Within r²SCAN, neutral Y on the Mg site (site 2 of 2) in Mg$_{6}$YTi in P4/mmm (32-atom cell) is found to have a mean outward relaxation of the nearest neighbours around the defect of 0.059 Å and a maximum change in position of a host atom of 0.129 Å.
A neutral vanadium vacancy in Nb$_{3}$VRu$_{4}$ in P4/mmm (32-atom cell) was studied in r²SCAN, where its mean outward relaxation of the nearest neighbours around the defect equals -0.007 Å and its maximum change in position of a host atom equals 0.324 Å.
Neutral Mg on the Sn site (site 1 of 2) in CsRbMgSn in Amm2 (32-atom cell) was studied in HSE06, where its mean outward relaxation of the nearest neighbours around the defect equals 0.111 Å and its maximum change in position of a host atom equals 0.241 Å.
A neutral Al vacancy (site 1 of 2) in Sc$_{4}$Al$_{3}$N$_{7}$ in C2/m (42-atom cell) was studied in r²SCAN, where its mean outward relaxation of the nearest neighbours around the defect equals 0.159 Å and its maximum change in position of a host atom equals 0.226 Å.